silicon (111) surface, initially bare with a (2×2) adatom and rest-atom structure, with 11.7 × 10¹⁴ Br atoms/cm² adsorbed, removal of one surface atom as SiBr4(g), in-plane supercell area: 1.53 nm2 by r2SCAN+rVV10 (remark: not checked against measurements; a rebuilt layer, which a real surface needn't reach; an upper bound; this coverage is unstable against its neighbours, or a lower structure was missed) → lowest-energy removal cost among the sites examined, any ligands taken off the surface 0.80 eV
initially clean TiO2-terminated tetragonal SrTiO3(001) slab with 14.9 HF per square nanometre adsorbed, removal of one surface atom as H2O(g), in-plane supercell area: 1.21 nm2 by HSE06//r2SCAN+rVV10 (remark: not checked against measurements; a rebuilt layer, which a real surface needn't reach; an upper bound) → lowest-energy removal cost among the sites examined, any ligands taken off the surface 0.79 eV
HCl/a-InGaZnO4 (coverage 3.4 nm⁻², clean starting surface), removal of one surface atom as GaCl3(g), in-plane supercell area: 1.16 nm2 by HSE06//r2SCAN+rVV10 (remark: not checked against measurements; a rebuilt layer, which a real surface needn't reach; an upper bound; one patch of a glass that a learned potential made) → lowest-energy removal cost among the sites examined, any ligands taken off the surface 4.81 eV
H-capped 4H-SiC(000-1) with 6.1 H per nm² swapped for F (one H on every top C before exchange), removal of one surface atom as SiF4(g), in-plane supercell area: 0.98 nm2 by HSE06//r2SCAN+rVV10 (remark: not checked against measurements; a rebuilt layer, which a real surface needn't reach; an upper bound; on the hexagonally stacked one of this polytype's two terraces) → lowest-energy removal cost among the sites examined, any ligands taken off the surface 8.61 eV